DFT results

Sr6YAl(BO3)6 (R-3) (at 600 K) was studied in r²SCAN, where its force from third-order IFCs as % of that from second-order IFCs at classical thermal displacements equals 19, its Γ$_{4ph}$ as a percentage of Γ$_{total}$ for heat-carrying phonons equals 14 and its percentage contribution of tunneling to thermal conductivity equals 37. Within r²SCAN, CrB-type YGe (300 K) is found to have a force from third-order IFCs as % of that from second-order IFCs at classical thermal displacements of 15, a Γ$_{4ph}$ as a percentage of Γ$_{total}$ for heat-carrying phonons of 17 and a percentage contribution of tunneling to thermal conductivity of 1.